DFT results

When MnFeSc₂O₆ [P2₁/c] is calculated with r2SCAN, the maximum magnetic moment on an individual atom is 3.77 μB, the net magnetization is 0.00 T and the energy gain of the FM state over the most stable alternative spin configuration is -125 meV per magnetic atom.
When AgSnF6 [P21/c] is calculated with r2SCAN, the maximum magnetic moment on an individual atom is 0.44 μB, the net magnetization is 0.00 T and the energy gain of the FM state over the most stable alternative spin configuration is -74 meV per magnetic atom.
When Li3Mn3BiAs2 [P-62m] is calculated with r2SCAN, the maximum magnetic moment on an individual atom is 4.03 μB, the net magnetization is 0.00 T and the energy gain of the FM state over the most stable alternative spin configuration is -213 meV per magnetic atom.
We ran r²SCAN+U on SrLaCuFeO5 [Cc] and found that its maximum magnetic moment on an individual atom is 3.66 μB, its net magnetization is 0.00 T and its energy gain of the FM state over the most stable alternative spin configuration is -55 meV per magnetic atom.